The (20-21) surface of WC-type VN (space group P-6m2) was studied in DFT-r2SCAN, where its surface energy equals 3.25 J/m^2.
The (10-11) surface plane of Ta2Mn3Al (space group R-3m) was studied in DFT-r2SCAN, where its surface energy equals 2.47 J/m^2.
Within DFT-r2SCAN, the (100) surface plane of AlSbO4 (space group Cmmm) is found to have a surface energy of 0.81 J/m^2.
The (102) surface of tetragonal CsN3 (space group I4/mcm) was studied in DFT-r2SCAN, where its surface energy equals 0.16 J/m^2.
Within r²SCAN+rVV10, the (10-1) surface of HgPd3Te4 (space group C2/m) is found to have a surface energy of 0.40 J/m^2.
The (10-14) surface of Mn3Ni24Ge5 (space group R-3m) was studied in DFT-r2SCAN, where its surface energy equals 1.90 J/m^2.
Within DFT-r2SCAN, the (10-11) surface of Sc2Hf2Fe5Co3 (space group P-6m2) is found to have a surface energy of 2.37 J/m^2.
The (01-12) surface plane of ZrTi3CrMn3Fe4 (space group R3m) was studied in DFT-r2SCAN, where its surface energy equals 2.35 J/m^2.
The (001) surface of ZnSn3Sb2 (space group Pmma) was studied in r²SCAN+rVV10, where its surface energy equals 0.54 J/m^2.
Within DFT-r2SCAN, the (041) surface plane of LaCo4Al (space group Cmmm) is found to have a surface energy of 1.63 J/m^2.
Within DFT-r2SCAN, the (101) surface plane of Li4Be3O5 (space group Imm2) is found to have a surface energy of 1.06 J/m^2.
Within r²SCAN+rVV10, the (01-11) surface of Li5MgSbTe2 (space group P3m1) is found to have a surface energy of 0.42 J/m^2.
The (01-12) surface plane of V12Cu3Ga4AlN4 (space group R3) was studied in DFT-PBEsol, where its surface energy equals 2.64 J/m^2.
Within r²SCAN+rVV10, the (101) surface plane of CdZn2TeSe2 (space group Cc) is found to have a surface energy of 0.45 J/m^2.
Within DFT-r2SCAN, the (332) surface plane of CdTeO2F2 (space group I41md) is found to have a surface energy of 0.41 J/m^2.
Within r²SCAN+rVV10, the (111) surface plane of BiSbOSeS (space group P4/nmm) (remark: perhaps lowered by a distortion) is found to have a surface energy of 0.32 J/m^2.
The (11-20) surface plane of Fe3Ni (space group P63/mmc) was studied in DFT-r2SCAN, where its surface energy equals 2.23 J/m^2.
Within DFT-r2SCAN, the (112) surface of Sr2O(O3) (space group Cmcm) (remark: perhaps lowered by a distortion) is found to have a surface energy of 0.53 J/m^2.
The (010) surface plane of BiAl3Te3 (space group Cm) was studied in r²SCAN+rVV10, where its surface energy equals 0.69 J/m^2.
Within DFT-r2SCAN, the (11-20) surface plane of Zr5Pb3Si (space group P63/mcm) is found to have a surface energy of 1.41 J/m^2.
Within r²SCAN+U, the (221) surface plane of MnO2 (space group Pbcn) is found to have a surface energy of 1.47 J/m^2.
The (100) surface of Cu5AuSn2 (space group Pmm2) was studied in DFT-r2SCAN, where its surface energy equals 0.97 J/m^2.
Within DFT-r2SCAN, the (11-21) surface of Mg7Ga4 (space group P-6m2) is found to have a surface energy of 0.80 J/m^2.
Within DFT-r2SCAN, the (11-1) surface plane of Rb3SiTe3 (space group C2/m) is found to have a surface energy of 0.26 J/m^2.